Simulation summary

HSE12s gives the (10-10) surface of Hf3RhCo2Al3 (P-62m) (17.8 Å film) (remark: doubtful: it includes the strain energy of another functional's geometry) an E_surf of 2.43 J m⁻².
hybrid DFT (HSE06) predicts that the Au8 Pd3(001) surface (C2/m, no. 12) (d_slab = 9.9 Å) has a DOS within ~0.2 eV of EF of 0.237 states/eV per atom.
hybrid DFT (HSE06) gives substitutional Pb on the Sr site in O4 Sn1 Sr2 (Cmce, no. 64) (on 1 of 8 sublattice sites) a substitution energy E_sub of 4.18 eV.
DFT (r2SCAN) predicts that Cu4 Hf1 Si4 Ti2 (Imm2, no. 44) has a mean interatomic distance between titanium and its 6 nearest neighbouring atoms of 2.732 Å.
DFT (r2SCAN) gives a neutral Mg vacancy in Al2 Mg1 Se4 (P4̄2m, no. 111) (28-atom host supercell) an average outward displacement of the defect's nearest neighbors of -0.338 Å and a maximum host-atom displacement of 0.500 Å.
r2SCAN+rVV10 gives Mg substituting for Si in orthorhombic SiSe2 (Ibam) (1 in 12) (remark: doubtful: the moment doesn't fit the electron count, so bands are partly filled on this k-mesh) a net spin magnetic moment per cell of 1.785 Bohr magnetons and a largest local magnetic moment (spin contribution) of 0.155 Bohr magnetons.
hybrid DFT (HSE06) predicts that the Al2 Ga3 N2 P3(100) surface (I4̄m2, no. 119) (d_slab = 7.2 Å) has an ionization potential of 5.28 eV.
TM predicts that a 2D form of Cu1 O4 S1 has an ionization potential of 7.27 eV.
HISS gives the Ga5 Ir1 Sc3(101̄0) surface (P6̄2m, no. 189) (d_slab = 11.4 Å) (remark: doubtful: it includes the strain energy of another functional's geometry) an E_surf of 1.70 J m⁻².
optB88-vdW predicts that substitutional I on the Te site in Bi2 Ge1 Te1 Y4 (P2/m, no. 10) (on 1 of 4 sublattice sites) has a DOS within ~0.4 eV of EF of 0.241 states/eV per atom.
PET-OMAD-S (machine-learned potential) predicts that Ag1 Ca3 Cu7 Zn1 (R3̄m, no. 166) has a modulus of rigidity (Hill average) of 30.50 GPa, a Hill Young's modulus EH of 80.96 GPa, an elastic stiffness constant C11 of 116.6 GPa, an elastic stiffness constant C12 of 59.10 GPa, an elastic stiffness constant C13 of 52.80 GPa and an elastic stiffness constant C33 of 141.4 GPa.
optB88-vdW gives Cr4 Fe1 Nb5 (P4/mmm, no. 123) a DOS within ~0.2 eV of EF of 0.790 states/eV per atom, a spin polarization near the Fermi level of 2.72 % and a largest local magnetic moment (spin contribution) of 0.873 Bohr magnetons.